Computed values

α-WO3 (001) surface in P4/nmm, terminated by a half layer of O over W
functional: DFT-r2SCAN
displacement of surface oxygen atoms away from the middle of the slab: 0.11 angstrom

Fe3Pd2Pt in Cmmm, (131) surface, ending in Fe3Pd2Pt over Fe3Pd2Pt
functional: DFT-r2SCAN
displacement of surface iron atoms away from the middle of the slab: -0.11 angstrom
displacement of surface palladium atoms away from the middle of the slab: 0.03 angstrom
displacement of surface platinum atoms away from the middle of the slab: -0.05 angstrom

FeSbO2F2 (11-1) surface in C2/c, terminated by F over Sb
functional: r2SCAN+U
displacement of surface fluorine atoms away from the middle of the slab: -0.06 angstrom

Sr2OsH6 (111) surface in Fm-3m, terminated by Sr over 3 H
functional: DFT-r2SCAN
displacement of surface strontium atoms away from the middle of the slab: -0.10 angstrom

Na6MnO4 (11-20) surface in P6_3mc, terminated by Na (out of NaO) over O (out of NaO) and Na
functional: r2SCAN+U
displacement of surface sodium atoms away from the middle of the slab: -0.06 angstrom

AgAlSe2 (01-15) surface in R-3m, terminated by a half layer of Ag over Se
functional: DFT-r2SCAN
displacement of surface silver atoms away from the middle of the slab: -1.54 angstrom

Sr7Ru4O19 in C2/m, (001) surface, ending in Sr over O
functional: DFT-r2SCAN
displacement of surface strontium atoms away from the middle of the slab: -0.27 angstrom

D019 MoRh3 in P63/mmc, (0001) surface, ending in MoRh3 over MoRh3
functional: DFT-r2SCAN
displacement of surface molybdenum atoms away from the middle of the slab: -0.13 angstrom
displacement of surface rhodium atoms away from the middle of the slab: -0.03 angstrom

C20H28N8Na2NiO6 (001) surface in P-1, terminated by N (out of CN) over a half layer of H, C (out of CN), a half layer of H, C, N (out of CN), a half layer of H, H, C, N, C (out of CN) and H
functional: r2SCAN+rVV10
displacement of surface nitrogen atoms away from the middle of the slab: -2.71 angstrom

WAl2 in P6422, (0001) surface, ending in WAl2 over WAl2
functional: DFT-r2SCAN
displacement of surface tungsten atoms away from the middle of the slab: -0.24 angstrom
displacement of surface aluminum atoms away from the middle of the slab: 0.17 angstrom

SrNi2B2 (110) surface in Cmcm, terminated by 2 B over SrNi2
functional: DFT-r2SCAN
displacement of surface boron atoms away from the middle of the slab: -0.11 angstrom

AgVOF4 (100) surface in P2_1/c, terminated by F over AgO
functional: DFT-r2SCAN
displacement of surface fluorine atoms away from the middle of the slab: -0.03 angstrom